Computed values

Within r2SCAN+U, tetragonal V2MnO4 (#88) is found to have an effective density of states at the valence band edge at 300 K of 2.5e+21 cm^-3, a valence-band separation E_v1 − E_v2 within the VBM spin channel of 0.00 eV and an E_VBM − E_VBM(opposite spin) of 0.77 eV. Within r2SCAN, CaZrZn intermetallic (#139) is found to have a modulus of the zirconium nuclear quadrupole coupling e²Qq/h of 23.1 MHz, a highest zero-field quadrupole resonance frequency of the Zr nuclei of 6.94 MHz, an electric field gradient (EFG) V_zz at zinc nuclei of -0.91 ×10²¹ V/m², an asymmetry parameter of the electric field gradient at Zn of 0.00, a modulus of the zinc nuclear quadrupole coupling e²Qq/h of 2.68 MHz and a highest zero-field quadrupole resonance frequency of the Zn nuclei of 0.803 MHz. Ca2AlVO5 (calcium aluminum vanadium oxide) (#8) was studied in r2SCAN+U, where its modulus of elasticity in shear equals 75.3 GPa, its Young's modulus E equals 192 GPa, its transverse contraction ratio equals 0.28, its theoretical density equals 3.67 g/cm^3, its inverse volume compressibility equals 143 GPa and its Ranganathan–Ostoja-Starzewski anisotropy index equals 0.12. Within r2SCAN+rVV10, C12H14O2 (#2) is found to have a m_e* (DOS) of 6.1 m₀, a conduction band effective density of states N_c at 300 K of 3.8e+20 cm^-3, an energy offset of the second conduction band from the first of 0.07 eV, an effective hole mass of 5.6 m₀, a hole density-of-states effective mass of 6.7 m₀ and an effective density of states at the valence band edge at 300 K of 4.3e+20 cm^-3. Ti4MnFe (P4/mmm) was studied in r2SCAN, where its real dielectric function ε_1(633 nm) equals 7.8 and its imaginary permittivity ε″ at 633 nm equals 26. Sr4Ti4O11 (Amm2) was studied in r2SCAN+U, where its mean atoms-in-molecules (AIM) basin volume for Sr equals 16.0 Å3, its mean atoms-in-molecules (AIM) basin volume for Ti equals 8.7 Å3 and its mean atoms-in-molecules (AIM) basin volume for O equals 13.0 Å3. Pb4P6N12S (I-43m) was studied in r2SCAN, where its modulus of the nitrogen nuclear quadrupole coupling e²Qq/h equals 3.01 MHz, its highest zero-field quadrupole resonance frequency of the N nuclei equals 2.38 MHz and its electric field gradient (EFG) V_zz at sulfur nuclei equals 0.00 ×10²¹ V/m². Ca3BN3 (#176) was studied in r2SCAN, where its modulus of the boron nuclear quadrupole coupling e²Qq/h equals 2.30 MHz, its highest zero-field quadrupole resonance frequency of the B nuclei equals 1.15 MHz, its electric field gradient (EFG) V_zz at nitrogen nuclei equals -3.55 ×10²¹ V/m², its asymmetry parameter of the electric field gradient at N equals 0.45, its modulus of the nitrogen nuclear quadrupole coupling e²Qq/h equals 1.76 MHz and its highest zero-field quadrupole resonance frequency of the N nuclei equals 1.51 MHz.